Calculated properties

Q: What does LAK give for V₂SiAs₂S₂ in P-6m2?
A: The ΔHf is -0.08 eV per atom.

Task: estimate the SevenNet-l3i5 (machine-learned potential) result for MoTa₃O₈ in I4/mmm (remark: doubtful: the cell's symmetry or starting geometry may have kept it from a lower structure).
Answer: G_VRH 62.81 GPa and isotropic Young's modulus in the Voigt–Reuss–Hill (VRH) scheme 175.2 GPa

Task: estimate the BLYP result for CuIrBa₂O₆ in Fm-3m.
Answer: calculated VBM–CBM gap 0.00 eV

Q: What does r2SCAN give for In₃AuZr₂ in R-3m (at the lattice parameters of Zr₂AuAl₃)?
A: The optical reflectivity at a wavelength of 589 nm is 50.15 %, the RI at 589 nm is 2.963, the extinction coefficient κ (λ = 589 nm) is 2.841, the RI at 193 nm is 1.700 and the extinction coefficient κ (λ = 193 nm) is 2.691.